Computed values

Ge4SSe2Te (Pm, monoclinic), +1.5% uniaxial strain along [010] by rev-vdW-DF2 → volume per atom 24 A^3/atom
BaPbHf2O6 (P4/mmm, tetragonal) by PBEsol (remark: doubtful) → me* 0.83 m0
In2CS (P3m1, trigonal) by PET-OMAD-S (machine-learned potential) → Hill shear modulus 32.24 GPa, Hill Young's modulus EH 83.77 GPa, elastic stiffness constant C11 132.1 GPa, elastic stiffness constant C12 55.67 GPa, elastic stiffness constant C13 30.17 GPa, elastic stiffness constant C33 131.0 GPa
ordered Mg0.5Zn0.5O (Cm, monoclinic), +2% biaxial strain in the (100) plane, other dimensions held by r2SCAN → average distance from each atom to its closest neighbor 1.994 Å, distance from zinc to the closest atom in its first coordination shell 1.990 Å, maximum first-shell Zn–neighbour separation r_max 2.015 Å
MgS (F-43m) by SCAN → computed Eg^dir 4.175 eV
In3AlN3As (P3m1) by PBEsol+D3 → density of states N(E) averaged over approximately EF ± 0.2 eV 0.164 states/eV per atom
Bi3SbTe6 (Pm, monoclinic), -1.5% biaxial strain in the (001) plane by PBE+D3(BJ) → volume per atom 33 A^3/atom
KLiTa2O6 (R32, rhombohedral) by PBEsol (remark: without LO-TO splitting) → highest-frequency Γ mode without LO–TO splitting 931 cm^-1
Mg2SiO4 (P-3m1), started as C2/m by r2SCAN → formation energy -2.9 eV/atom; vs measured: Mg2SiO4 (olivine, Pnma): formation enthalpy = -508.2 kcal/mol (298 K)
PbCd3S4 (R3m, rhombohedral) by optB88-vdW → me* 0.23 m0
alpha-AlF3 (R-3c) by LDA → me* 0.54 m0
ScGa2AlO6 (R3, rhombohedral), R3 order with 54% unlike pairs by PBE → ρ_calc 5.022 g/cm3, average distance from each atom to its closest neighbor 1.937 Å, lattice parameter a 5.076 Å, c lattice constant 27.33 Å
Cd3SeTe2 (Imm2, orthorhombic) by PBEsol → direction-averaged hole mass mh (harmonic mean) 0.131 m0
Sr2TiSnO6 (I4/m, tetragonal) by vdW-DF-C09 → volume per atom 13 A^3/atom
rock-salt NaBr (Fm-3m), at 1.5 GPa by GLLB-SC → me* 0.36 m0
Hf2NbCN2 (Imm2, orthorhombic) by PBE → volume per atom 12 A^3/atom